{"formula": "bare Rh(111)", "case": "surface Rh atom (bonded to 9 Rh, and to F of the adsorbate; 0.1 Å above the adsorbate-free surface's top heavy atom; one of 3 alike) beside intact adsorbed WF6, coverage 1.01 per nm²", "xc": "RPBE ΔSCF on r2SCAN+rVV10 geometries", "remark": "its lab check passed, but had no case like this", "binding energy Eb of the rhodium 3d5/2 level with respect to the Fermi energy after calibration to one experimental line [eV]": 306.95, "ΔBE(Rh 3d5/2) vs. the substrate peak [eV]": -0.27}
{"formula": "hexagonal Ti₃SiC₂", "sg": "P6₃/mmc", "case": "interstitial copper atom", "xc": "optB86b-vdW on r2SCAN geometries", "remark": "not checked against measurements", "solution energy of Cu relative to bulk Cu [eV]": 0.84}
{"formula": "unsupported 8-cation-layer HfO₂ (101) slab cleaved from the centrosymmetric orthorhombic Pbcn phase", "case": "hkl in the 4.9 × 5.7 × 5.2 Å cell setting, 3 H₂O/41 Å² adsorbed on each face", "xc": "one-shot HSE06 on r2SCAN+rVV10 orbitals and geometries", "remark": "this method missed its lab check; sensitive to the arrangement of H; the k-mesh can miss a band edge", "ionization energy (IE) from the bulk VBM to the mean vacuum level of the two faces [eV]": 7.62}
{"formula": "As–Kr pair (neutral atoms, isolated)", "case": "lowest-energy electronic solution found, interaction potential in units of the bare nucleus–nucleus Coulomb energy", "xc": "scalar-relativistic r2SCAN", "remark": "not checked against measurements", "interatomic screening function at 1.3 Å separation": 0.00352, "interatomic screening function at 1.4 Å separation": 0.00258, "interatomic screening function at 1.5 Å separation": 0.00189, "interatomic screening function at 1.6 Å separation": 0.00139, "interatomic screening function at 1.8 Å separation": 0.000762, "interatomic screening function at 2 Å separation": 0.000451}
{"formula": "reaction H2* → 2 H* on Al/Ni-terminated NiAl(110) precovered with 12.8 Al per nm²", "case": "A = 0.94 nm²", "xc": "RPBE//rev-vdW-DF2", "activation energy from the adsorbed reactant [eV]": 1.04, "ETS − E(separately adsorbed products) [eV]": 1.04, "transition-state energy relative to the gas-phase reactant [eV]": 1.05, "change in apparent activation energy relative to the clean surface, both measured from the gas phase [eV]": 0.66}
{"formula": "gas-phase reaction Ti(OMe)3(OiPr) → Ti(OMe)3 + OiPr", "xc": "ωB97M(2)//PBE0-D3(BJ)", "remark": "not checked against measurements", "bond dissociation energy at 298 K (as an enthalpy) [kJ mol⁻¹]": 402.3}
{"formula": "a-InGaZnO (In:Ga:Zn = 1:2:1)", "case": "H atom (neighbours Ga at 1.58 Å (which has 3 O); nearest O at 2.69 and 2.72 Å) at an O vacancy holding one H (charge 0; as H on metal; the missing O was bonded to 3 In and 1 Ga; nearest metals Ga at 2.2 Å, In at 2.4 Å, In at 2.5 Å, In at 2.6 Å and Zn at 3.1 Å)", "xc": "r2SCAN meta-GGA", "remark": "a learned potential made the glass; it may ionize in a larger cell; this form is never the stable one in HSE06", "local s spin magnetization inside the PAW sphere [electrons]": 0.005}
{"formula": "amorphous In-Ga-Zn oxide (In:Ga:Zn = 2:1:2)", "case": "O atom (bonded to 3 In and 1 Ga; 3.69 Å from the defect) at interstitial H (charge +1; as a hydroxyl; nearest metals In at 2.6 Å, Zn at 2.7 Å, In at 2.7 Å, In at 2.7 Å and In at 2.8 Å)", "xc": "r2SCAN meta-GGA", "remark": "such values missed their lab check; a learned potential made the glass", "¹⁷O QCC (C_Q) [MHz]": 3.73, "EFG asymmetry parameter η": 0.30}
{"formula": "MoBr(ads) + H(ads) → Mo(ads) + HBr(ads) on Si-terminated tetragonal MoSi₂(112)", "xc": "optB88-vdW//rev-vdW-DF2", "remark": "this method puts whole depositions too far uphill", "reaction energy relative to isolated adsorbed species, without coadsorbate interactions [eV]": 2.52}
{"formula": "non-crystalline InGaZnO₄ formed by cooling at 3 kelvin per picosecond", "case": "O atom (bonded to 2 In and 1 Zn; 3.19 Å from the defect) at interstitial H (charge +1; as a hydroxyl; nearest metals Ga at 2.3 Å, Ga at 2.7 Å, In at 2.8 Å, Zn at 2.9 Å and In at 3.0 Å)", "xc": "r2SCAN meta-GGA", "remark": "such values missed their lab check; a learned potential made the glass; includes a lasting rearrangement of the glass", "¹⁷O QCC (C_Q) [MHz]": 5.00, "EFG asymmetry parameter η": 0.21}
{"formula": "aqueous half-reaction [Cu(NH3)3(H2O)2]²⁺ + e⁻ ⇌ [Cu(NH3)3]⁺ + 2 H2O", "xc": "LC-ωPBE-D3(BJ)/SMD//B3LYP-D4 with no outer waters and a literature proton hydration energy", "remark": "the same calculation in ωB97M-V/SMD missed its lab check; the method's mean absolute error on like measurements is 0.44 V", "standard electrode potential relative to the standard hydrogen electrode (SHE) [V]": 0.52}
{"formula": "amorphous MoO3 with 4.1 OH per nm² (a model of molybdenum's native oxide)", "case": "reaction [C6H6N]* + Hf(NMe2)4 → NMe2* + [C6H6N]Hf(NMe2)3 (Hf(NMe2)4 = tetrakis(dimethylamido)hafnium) at a full inhibitor layer of aniline (bound by aniline + OH* → C6H6N* + H2O; 2.7 per nm²), 1.46 nm² cell", "xc": "r2SCAN+rVV10", "remark": "not checked against measurements; a structure isn't fully relaxed; one patch of a glass that a learned potential made", "reaction energy before product desorption, relative to the separated reactants [eV]": -1.16}
{"formula": "Ar–Bi pair (neutral atoms, isolated)", "case": "lowest-energy state found, with respect to the isolated atoms", "xc": "scalar-relativistic r2SCAN", "remark": "not checked against measurements", "pair potential V(r) at r = 0.3 Å [eV]": 8654.3, "pair potential V(r) at r = 0.35 Å [eV]": 5848.9, "pair potential V(r) at r = 0.4 Å [eV]": 4064.2, "pair potential V(r) at r = 0.45 Å [eV]": 2896.2, "pair potential V(r) at r = 0.5 Å [eV]": 2122.8, "pair potential V(r) at r = 0.6 Å [eV]": 1221.2}
{"formula": "F-atom loss on electron ionization of gaseous BFCl (products: BCl⁺ + F + 2 e⁻)", "xc": "CCSD(T)//ωB97X-D3(BJ)", "remark": "not checked against measurements", "0 K thermochemical threshold energy [eV]": 15.24}
{"formula": "the gas-phase reaction SnPh4 → SnPh3 + Ph", "xc": "ωB97M-V//PBE0-D3(BJ)", "remark": "not checked against measurements", "bond dissociation energy at 298 K (as an enthalpy) [kJ mol⁻¹]": 335.8, "reaction Gibbs free energy at 298 K and 1 bar [kJ mol⁻¹]": 278, "reaction Gibbs free energy at 500 K and 1 bar [kJ mol⁻¹]": 237, "reaction Gibbs free energy at 700 K and 1 bar [kJ mol⁻¹]": 195}
{"formula": "Li2AgSn", "sg": "F-43m", "case": "averaged over orientations, single crystal with fully diffuse surfaces", "xc": "r2SCAN + SOC + a Boltzmann size-effect model", "remark": "not checked against measurements; its bulk resistivity comes from a calculation that missed its lab check", "resistivity of a 5 nm wide square wire at 295 K [μΩ-cm]": 33.5, "resistivity of a 10 nm wide square wire at 295 K [μΩ-cm]": 21.4, "resistivity of a 20 nm wide square wire at 295 K [μΩ-cm]": 15.2, "resistivity of a 50 nm wide square wire at 295 K [μΩ-cm]": 11.6}
{"formula": "Ru(0001) (clean surface)", "case": "reaction Ta(NtBu)(NMe2)3 → Ta(NtBu)(NMe2)2* + NMe2* (Ta(NtBu)(NMe2)3 = (tert-butylimido)tris(dimethylamido)tantalum) at a full inhibitor layer of aniline (bound by aniline → C6H6N* + ½ H2; 1.9 per nm²), supercell area of 1.57 nm²", "xc": "r2SCAN+rVV10", "remark": "not checked against measurements; from a constrained structure, not a true saddle", "ΔETS (vs. separated reactants) [eV]": 0.17, "activation energy Ea referenced to the adsorbed state [eV]": 1.33, "increase in TS energy caused by the inhibitor, relative to the uninhibited surface, each at its best site [eV]": 3.82}
{"formula": "alpha-quartz SiO₂", "case": "arsenic incorporated on the oxygen sublattice, overall spin moment 1 μB when the defect charge is +2, 0 μB when it is +1, metastable arrangement when it is +1", "xc": "r2SCAN meta-GGA", "remark": "it has rearranged away from the named sites; a lower electronic state was found; a lower state was found; such barriers missed their lab check, and real ones can be far lower", "classical activation energy for hole capture at charge +1, from the CC diagram [eV]": 0.60, "hole capture barrier from Marcus theory (initial charge state +1) [eV]": 0.53}
{"formula": "Si₀.₅Ge₀.₅(100) with Si–OH and Ge–H on every dimer, alternating between the two sides of the row", "case": "etch step (*Ge)(*GeH)(*Si)Si(OH) + H2O(g) → (*GeH)(*Si)Si(OH)2 + *GeH (H2O breaking the Si-Ge back bond), Si site, nearest neighbors before the step: O 1.66 Å, Si 2.36 Å, Ge 2.39 Å, Ge 2.47 Å, bond broken: 2.39 Å, cell area: 1.22 nm²", "xc": "HSE06-D3(BJ)//r2SCAN+rVV10", "remark": "its k-points omit Γ, so the gap may be too wide; one random arrangement of the alloy", "computed Eg of the thin slab before reaction, surface states included [eV]": 1.89, "slab valence band maximum (VBM) including surface states, relative to vacuum, before reaction [eV]": -4.99, "lowest unoccupied orbital energy of the initial slab on the absolute vacuum scale [eV]": -3.10, "computed thin-slab bandgap (transition state, surface states included) [eV]": 1.72, "computed gap between the highest occupied and lowest unoccupied levels of the thin slab with adsorbed products, including surface states [eV]": 2.01}
{"formula": "Cl-atom loss on electron ionization of gaseous SnF₂Cl (products: SnF₂⁺ + Cl + 2 e⁻)", "xc": "CCSD(T)//ωB97X-D3(BJ)", "remark": "not checked against measurements", "0 K thermochemical threshold energy [eV]": 12.65}
{"formula": "gaseous EtNH2", "case": "name: ethylamine", "xc": "CCSD(T)//ωB97X-D3(BJ)", "IP_vert [eV]": 9.55, "adiabatic ionisation potential (AIP) [eV]": 8.84}
{"formula": "gas-phase reaction InCl(NH2)2 → In(NH2)2 + Cl", "xc": "PBE0-D3(BJ)", "In-Cl bond length to the leaving ligand in the reactant [angstrom]": 2.336, "total bond order to the leaving ligand (Wiberg-Mayer analysis)": 0.86, "relaxed force constant of the cleaved bond, before cleavage [N/m]": 195, "sum of Bader atomic charges over the leaving ligand in the reactant [e]": -0.62, "electronic bond dissociation energy without fragment relaxation [kJ mol⁻¹]": 409}
{"formula": "adsorbed C₂H₅ on Si-terminated tetragonal WSi₂(112)", "xc": "RPBE//rev-vdW-DF2", "remark": "the same calculation in rev-vdW-DF2 missed its lab check", "ΔE_form (ref. CH₄(g) and H₂(g)) [eV]": 0.71}
{"formula": "Al3Ni", "sg": "Pnma", "case": "Al on Ni's site paired with one Ni vacancy", "xc": "PBEsol + transition-state theory with r2SCAN vibrations", "remark": "the same calculation in r2SCAN missed its lab check on diffusion in compounds; a lower path may exist", "log10 of the defect diffusion coefficient along the b axis in cm²/s at 300 °C": -20.1}
{"formula": "LiF(100)", "case": "reaction Li* + F* + SiCl4(g) → LiCl* + SiFCl3(g) at a top Li atom (originally bonded to 5 F), cell area 1.18 nm²", "xc": "HSE06-D3(BJ)//r2SCAN+rVV10", "remark": "not checked against measurements", "ΔE_uptake of the ligand [eV]": -0.34}
{"formula": "non-crystalline Si₃N₄ with 4.3 surface NH₂ and 4.3 surface NH per square nanometer", "case": "reaction [CH3O3S]* + Ru(tmm)(CO)3 → [CH3O3S]Ru(tmm)(CO)2* + CO (Ru(tmm)(CO)3 = tricarbonyl(trimethylenemethane)ruthenium) at a full inhibitor layer of methanesulfonic acid (bound by MeSO3H + NH2* → CH3SO3* + NH3; 3.4 per nm²), supercell area of 1.16 nm²", "xc": "ωB97M-V//r2SCAN+rVV10", "remark": "not checked against measurements; its edge-sharing tetrahedra may be unusually reactive; one patch of a glass that a learned potential made; the slab has a lower form", "reaction energy before product desorption, relative to the separated reactants [eV]": 0.68, "ΔE, separated reactants → separated products [eV]": 0.83}
{"formula": "(101̄2)-oriented hexagonal VSi₂ surface", "sg": "P6₂22", "case": "outer planes as cut: Si/VSi/V/VSi at depths of 0.0/0.4/0.8/1.2 Å", "xc": "RPBE//rev-vdW-DF2", "remark": "not checked against measurements", "work function φ [eV]": 4.20, "measured": "VSi2 (P6222): work function = 3.2 eV (298 K)"}
{"formula": "tetragonal CuAl₂", "sg": "I4/mcm", "case": "vacancy-mediated migration of titanium, substitutional on the Al site, paired with an Al vacancy, chemical potentials limited by the elemental phases or spontaneous vacancy formation, competing compounds neglected", "xc": "r2SCAN meta-GGA", "remark": "this method missed its lab check; diffusion in real samples may be far faster", "activation energy of diffusion with equilibrium vacancies, Cu-rich [eV]": 1.74, "activation energy of diffusion with equilibrium vacancies, Al-rich [eV]": 1.98}
{"formula": "an O vacancy in amorphous In-Ga-Zn oxide (In:Ga:Zn = 1:4:1)", "case": "mean over samples, Fermi level at the conduction band minimum, against ½O2", "xc": "r2SCAN meta-GGA", "remark": "a learned potential made the glass; not checked against measurements", "ΔEf(min) + ΔEm(long-range) for charge state +2 [eV]": 4.03}
{"formula": "interface of fcc Rh(111) with overlying MnP-type NiSi(010)", "case": "written bottom/top, 23:5 surface unit cells matched, mismatch strain up to 0.4%, each crystal twisted by 3° from the previous one (close-packed rows)", "xc": "r2SCAN meta-GGA", "remark": "an idealized interface; a lower structure may exist", "interface interlayer spacing, Rh below, NiSi above [angstrom]": 2.02, "shortest Rh-Si distance between the lower Rh and the upper NiSi [angstrom]": 2.28, "shortest Rh-Ni distance between the lower Rh and the upper NiSi [angstrom]": 2.44}
{"formula": "the aqueous conversion of [CeF3(H2O)5]⁺ (dodecahedral, singlet) to [CeF3(H2O)6]⁺ (tricapped trigonal prismatic, singlet)", "case": "balanced by liquid water", "xc": "LC-ωPBE-D3(BJ)/SMD//B3LYP-D4 with no outer waters", "remark": "not checked against measurements", "change in standard Gibbs free energy at 25 °C [kJ mol⁻¹]": 24.7}
{"formula": "Co(0001) (clean surface)", "case": "reaction Ru(tmm)(CO)3 → Ru(tmm)(CO)2* + CO* (Ru(tmm)(CO)3 = tricarbonyl(trimethylenemethane)ruthenium) at a full inhibitor layer of acetylacetone (enol) (bound by Hacac → C5H7O2* + ½ H2; 2.7 per nm²), 1.47 nm² surface unit cell, gas-phase pressure of 10 Pa", "xc": "transition-state theory on optB88-vdW//r2SCAN+rVV10", "remark": "not checked against measurements; from a constrained structure, not a true saddle; the inhibitors move aside, over an unknown barrier; the product can fall back, so it assumes a further step that takes 1 s; with estimated vibrations", "lg(r_net / s⁻¹) per site, competing pathways excluded, T = 150 °C": -11.7, "lg(r_net / s⁻¹) per site, competing pathways excluded, T = 250 °C": -12.4, "lg(r_net / s⁻¹) per site, competing pathways excluded, T = 350 °C": -12.9}